Calculated properties

formula	space group	theory	result
C6H5Br3Se	C2/c	HSE06	calculated minimum direct band gap 2.45 eV; calculated electronic band gap Eg with SOC included 2.31 eV
SnVO4	Cmmm	r2SCAN+U	spin splitting between the valence band edges 0.74 eV; opposite-spin CBM relative to the overall CBM 0.82 eV
HfNi2B4	Immm	r2SCAN	modulus of rigidity 149 GPa; Young's modulus E 372 GPa; Poisson's ratio ν 0.25; crystallographic density Dx 9.03 g/cm³; bulk modulus 248 GPa; universal anisotropy index (5G_V/GR + KV/KR − 6) 0.33
BaMn2Ga9	P6/mmm	r2SCAN	N_5d(EF) of Ba in states/(eV·Ba atom) 0.19; N_3d(EF) of Mn in states/(eV·Mn atom) 0.96; N_4s(EF) of Ga in states/(eV·Ga atom) 0.046; N_4p(EF) of Ga in states/(eV·Ga atom) 0.26
KBrF4	I4/mcm	r2SCAN	n-type DOS effective mass 1.4 m₀; NC (300 K) 4.1e+19 cm⁻³; energy separation to the next conduction band 0.35 eV; mdh* 48 m₀; VB effective density of states at room temperature 8.4e+21 cm⁻³; splitting of the top two valence bands 0.00 eV
GdYbAg2	Fm-3m	r2SCAN	atomic volume 24.0 Å³/atom
MgRuPtGa	Pmmm	r2SCAN	atomic volume 14.4 Å³/atom
Na3Mg2RuO6	C2/m	r2SCAN	electron effective mass along the a axis 2.0 m₀; electron effective mass along the b axis 22 m₀; electron effective mass perpendicular to the ab plane 41 m₀